Simulation summary

[transition-state theory on optB88-vdW//r2SCAN+rVV10 (no better than guessing on published processes)] clean W(110) vs. amorphous SiO₂ with 4.1 OH/nm², initial uptake of MoOCl4 after the inhibitor (dimethylamino)trimethylsilane (100 Pa; a layer with a one-molecule gap in each cell wherever it stays), precursor partial pressure 10 Pa (remark: r2SCAN+rVV10 missed its lab check on sticking probabilities; first steps on ideal surfaces, not a film's selectivity; one patch of a glass that a learned potential made; the slab has a lower form; this approach missed its lab check on selectivity; uptake on W(110) may be too high): base-10 logarithm of the uptake rate on W(110) relative to SiO₂ at 250 °C = 6.2